Calculated properties

- tetragonal CaBeZn2O4 (I-42m): r2SCAN+rVV10 (remark: doubtful: it relaxed to a cell whose proportions differ from the given one's by over 8%) CBM effective mass 0.32 m_e
- rhombohedral SrTeO4 (R-3m): N12 CBM effective mass 0.47 m_e
- monoclinic Sr4SnPbO8 (C2/m): SG4 CBM effective mass 0.50 m_e
- tetragonal ScAl2N3 (I-4m2): DFT-PBEsol CBM effective mass 0.45 m_e
- Sn3Zn3Te5Se (Cm): r2SCAN+rVV10 (remark: doubtful: the gap is so narrow that the bands may be inverted) CBM effective mass 0.27 m_e
- trigonal MgZn5S5Se (P3m1): DFT-r2SCAN CBM effective mass 0.19 m_e
- tetragonal Mg2CdZnTe4 (I-4): mTASK CBM effective mass 0.26 m_e
- Cd2HgS2Se (Imm2): SCAN+rVV10 CBM effective mass 0.07 m_e
- hexagonal SrCaOTe (P6_3mc): DFT-r2SCAN CBM effective mass 0.38 m_e
- orthorhombic In2Ga2P3Sb (Cmm2): DFT-r2SCAN CBM effective mass 0.07 m_e
- MgBe3Se4 (P-43m): DFT-PBEsol CBM effective mass 0.41 m_e
- rhombohedral K6Au2Se3S (R3): WC CBM effective mass 0.41 m_e
- rhombohedral Lu2TeH4 (R-3m): DFT-r2SCAN CBM effective mass 0.66 m_e
- tetragonal BeCdGeO4 (I-4): MS0 CBM effective mass 0.33 m_e
- tetragonal Pb2OSe (I-42d): DFT-HSE06 CBM effective mass 0.37 m_e
- MgZnPt2O6 (R3): DFT-r2SCAN CBM effective mass 1.32 m_e
- Au2CaSiTe4 (I-42m): LDA+U (remark: doubtful: the gap is so narrow that the bands may be inverted) CBM effective mass 0.06 m_e
- tetragonal Na3TaSe4 (I-42m): SCAN CBM effective mass 1.06 m_e
- rhombohedral NaPSe2 (R3m): DFT-HSE06 CBM effective mass 0.16 m_e
- cubic KAgGeCl6 (F-43m): DFT-r2SCAN CBM effective mass 0.53 m_e
- tetragonal CaAl2Se4 (I422): TASK CBM effective mass 0.47 m_e
- trigonal CdZn5S5Se (P3m1): DFT (LDA) CBM effective mass 0.15 m_e
- BeZn5Se6 (P3m1): DFT-PBEsol CBM effective mass 0.12 m_e
- tetragonal BaSrCu4O4 (I-4m2): TM CBM effective mass 0.37 m_e